Computed values

Within transition-state theory on rev-vdW-DF2//r2SCAN+rVV10, trimethylindium adsorbed on a full inhibitor layer of (dimethylamino)trimethylsilane (bound by SiMe3(NMe2) + H* → SiC3H9* + C2H7N; 2.8 per nm²) on amorphous SiO2 with 4.1 OH per nm² (1.45 nm² cell) (remark: not checked against measurements; one patch of a glass that a learned potential made; the slab has a lower form; with estimated vibrations) is found to have a log10 of the first-order rate constant for molecular desorption in s⁻¹ at 150 °C of 12.5.
Within transition-state theory on rev-vdW-DF2//r2SCAN+rVV10, (cyclopentadienyl)trimethoxohafnium adsorbed on a full inhibitor layer of (dimethylamino)trimethylsilane (bound by SiMe3(NMe2) → SiC5H14N* + ½ H2; 2.0 per nm²) on clean (110) surface of tungsten (1.48 nm² of surface per supercell) (remark: not checked against measurements; with estimated vibrations) is found to have a log10 of the first-order rate constant for molecular desorption in s⁻¹ at 150 °C of 12.6.
MoO2Cl2 adsorbed on a full inhibitor layer of 1,2-ethanedithiol (bound by ethanedithiol + NH2* → C2H5S2* + NH3; 3.4 per nm²), less one molecule per cell, on amorphous Si$_{3}$N$_{4}$, surface groups: 4.3 NH$_{2}$/nm² + 4.3 NH/nm² (1.16 nm² of surface per supercell) was studied in transition-state theory on rev-vdW-DF2//r2SCAN+rVV10 (remark: not checked against measurements; one patch of a glass that a learned potential made; the reference layer relaxed to a lower form; the slab has a lower form; with estimated vibrations), where its log10 of the first-order rate constant for molecular desorption in s⁻¹ at 250 °C equals 12.4.